{"compound": "calcium bismuth oxide CaBi2O4", "space_group": "#12", "system": "Mg-on-Bi substitution, 1 in every 8 substituted", "method": "SCAN0", "calculated E_LUMO − E_HOMO [eV]": 0.000, "cell spin magnetic moment [μ_B]": 1, "maximum local spin moment [μ_B]": 0.218}